Calculated properties

formula & symmetry & functional & net moment [μB/atom] \\
\hline
NbCo$_2$Pt & Fm$\bar{3}$m & r2SCAN & 0.90 \\
BaIrH$_6$ & R$\bar{3}$m & r²SCAN+SOC & 0.09 \\